First-principles data

WNbS4 in P-6m2, Cl incorporated on the S sublattice (Cl_S) (next to 3 W), site fraction 1/16 | DFT (LDA) | mean density of states in a window of roughly ±0.4 eV centred on E_F: 0.372 states/eV per atom
Sr3Zn4Sb4 in C2/m | DFT (PBE) | mean density of states in a window of roughly ±0.4 eV centred on E_F: 0.347 states/eV per atom
titanium nitride | DFT (LDA) | mean density of states in a window of roughly ±0.4 eV centred on E_F: 0.381 states/eV per atom | VRH shear modulus G: 204.6 GPa | Young's modulus E in the Hill approximation: 507.4 GPa | C11: 666.5 GPa | C12: 154.9 GPa | C44: 176.1 GPa; vs expt.: shear modulus = 173 GPa (Brillouin scattering), Young's modulus = 440 GPa, C11 = 625 GPa (cubic), C12 = 165 GPa (cubic), C44 = 170 GPa (cubic)
CSi5 in C2/m | MS2 | mean density of states in a window of roughly ±0.4 eV centred on E_F: 0.033 states/eV per atom
Ti3CN2 in P-3m1, P incorporated on the N sublattice (P_N), with 25% phosphorus | DFT (LDA) | mean density of states in a window of roughly ±0.4 eV centred on E_F: 0.414 states/eV per atom
Pd4La2AsP3 in Amm2 | DFT (PBE) | mean density of states in a window of roughly ±0.4 eV centred on E_F: 0.311 states/eV per atom
Ir2Sr in I41/amd, biaxially strained by -1% in the (001) plane | PW91 | mean density of states in a window of roughly ±0.4 eV centred on E_F: 0.948 states/eV per atom
ZrHf2Se5Te in P3m1, Sb incorporated on the Te sublattice (Sb_Te), site fraction 1/4 | PBE+D3(BJ) | mean density of states in a window of roughly ±0.4 eV centred on E_F: 0.214 states/eV per atom
2H-TaSe2 in P63/mmc, neutral Se vacancy, 24-atom cell | PBE+D3(BJ) (remark: doubtful) | mean density of states in a window of roughly ±0.4 eV centred on E_F: 0.502 states/eV per atom
MnMg in Pm-3m | DFT (r2SCAN) | mean density of states in a window of roughly ±0.4 eV centred on E_F: 0.386 states/eV per atom | largest local magnetic moment (spin contribution): 4.085 μ_B
Pd2Si in P31m, neutral H interstitial, 27-atom cell | DFT (PBEsol) | mean density of states in a window of roughly ±0.4 eV centred on E_F: 0.151 states/eV per atom
Re2N in P63/mmc, F incorporated on the N sublattice (F_N), site fraction 1/8 | DFT (PBEsol) | mean density of states in a window of roughly ±0.4 eV centred on E_F: 0.389 states/eV per atom